Calculations on hexagonal Tm₆ZnSb₂ [P6̄2m] with PBEsol (remark: 4f moments left out; the magnetic order is undecided) yield a magnetization M of 0.2 Bohr magnetons per atom. With r2SCAN, we obtain for the hexagonal ZrOsB (101̄0) surface [P6̄2m] a work function of 3.6 eV. Calculations on the (10-13) surface of SnTe [P63/mmc] with r²SCAN+rVV10 yield a surface energy of 0.3 J/m2. With r2SCAN, we obtain for the triclinic La₄Bi₂O₉ (11̄1) surface [P1] a surface energy of 0.5 J/m2.